First-principles data

When hexagonal LuIrIn in P-62m is calculated with DFT (r2SCAN), the ΔHf is -0.78 eV atom⁻¹.
When FeMo(BO3)2 in R-3 is calculated with r2SCAN+U, the ΔHf is -2.29 eV atom⁻¹.
We ran DFT (r2SCAN) on Fe4Si in R-3m and found that its ΔHf is -0.19 eV atom⁻¹.
We ran r2SCAN+U on TiSnO3 in P42/n and found that its ΔHf is -2.52 eV atom⁻¹.
When hexagonal LiZrTaNbC2S2 in P63mc is calculated with DFT (r2SCAN), the ΔHf is -1.16 eV atom⁻¹.
We ran r2SCAN+rVV10 on tetragonal Na5Sr5Sm6SbS15 in I-4m2 and found that its ΔHf is -2.14 eV atom⁻¹.
When RbCrGeSe2S2 in R3 is calculated with DFT (r2SCAN), the ΔHf is -0.86 eV atom⁻¹.
When Li2MgSnSe4 in I-42m is calculated with r2SCAN+rVV10, the ΔHf is -1.08 eV atom⁻¹.
When MgZnO2 in Pna21 is calculated with r2SCAN+rVV10, the ΔHf is -2.29 eV atom⁻¹.
We ran DFT (r2SCAN) on triclinic Bi3GeVMoO12 in P1 and found that its ΔHf is -1.86 eV atom⁻¹.
When pyrochlore Y2Os2O7 is calculated with DFT (r2SCAN), the ΔHf is -2.36 eV atom⁻¹.
We ran hybrid DFT (HSE06) on K2LaTh5O11N in Pm and found that its ΔHf is -3.32 eV atom⁻¹.
We ran r2SCAN+U on Ni10Co5O16 in R-3m and found that its ΔHf is -1.20 eV atom⁻¹.
We ran r2SCAN+rVV10 on tetragonal NbMoS in P4/nmm and found that its ΔHf is -0.65 eV atom⁻¹.
We ran r2SCAN+rVV10 on cubic Ti3O3N in Pm-3m and found that its ΔHf is -2.89 eV atom⁻¹.
We ran DFT (r2SCAN) on orthorhombic Ti2TaB4 in Imm2 and found that its ΔHf is -1.00 eV atom⁻¹.
When trigonal Hf3B5Bi in P-3m1 (non-spin-polarized) is calculated with DFT (r2SCAN), the ΔHf is -0.91 eV atom⁻¹.
When hexagonal La3InC24 in P-6m2 is calculated with r2SCAN+rVV10, the ΔHf is -0.07 eV atom⁻¹.
We ran PBE0 on orthorhombic Rb2AcF5 in Cmcm and found that its ΔHf is -3.54 eV atom⁻¹.
When Mn2SbTe in P-6m2 is calculated with DFT (r2SCAN), the ΔHf is -0.31 eV atom⁻¹.
We ran optB86b-vdW on tetragonal PbBi2O4 in P-4 and found that its ΔHf is -1.24 eV atom⁻¹.
We ran DFT (r2SCAN) on Zn2TiGe2O8 in Cmc21 and found that its ΔHf is -2.10 eV atom⁻¹.
When rhombohedral HfZr2Sb2N2 in R-3m is calculated with DFT (r2SCAN), the ΔHf is -1.23 eV atom⁻¹.
When monoclinic Cu2Mg10Zn13Te24 in Pm is calculated with DFT (r2SCAN), the ΔHf is -0.70 eV atom⁻¹.
We ran r2SCAN+rVV10 on Bi31MoAs16SeS31 in Pm and found that its ΔHf is -0.29 eV atom⁻¹.
When Hf2AsTe in P63/mmc is calculated with DFT (r2SCAN), the ΔHf is -0.92 eV atom⁻¹.
We ran hybrid DFT (HSE06) on rhombohedral La2InSbN2 in R3m and found that its ΔHf is -0.98 eV atom⁻¹.
We ran DFT (r2SCAN) on monoclinic Cu16Ta3Nb12WO48 in C2 and found that its ΔHf is -2.13 eV atom⁻¹.
We ran PBE0 on monoclinic SrSi4O9 in P21 and found that its ΔHf is -2.97 eV atom⁻¹.
When monoclinic Ag11V12O36 in C2 is calculated with r2SCAN+U, the ΔHf is -1.74 eV atom⁻¹.
We ran DFT (r2SCAN) on tetragonal Zr2CuSi2PSe in P4/nmm and found that its ΔHf is -0.96 eV atom⁻¹.
When tetragonal Hf2ZrGe3Sb2Te in P4/nmm is calculated with r2SCAN+rVV10, the ΔHf is -0.67 eV atom⁻¹.